Calculated properties

reaction Rh(acac)(cod)* → Rh(cod)* + acac* on Rh(111) precovered with 5.1 O per nm², 1.57 nm² cell, acac: acetylacetonate, cod: 1,5-cyclooctadiene
functional: rev-vdW-DF2
remark: DFT didn't follow the whole path
Rh-O distance in the transition state (breaking bond): 2.62 Å
magnitude of the transition state's imaginary frequency (rigid slab): 58 cm-1
net Bader charge on the adsorbate in the transition state: 0.05 e
zero-point correction to the forward barrier: -0.05 eV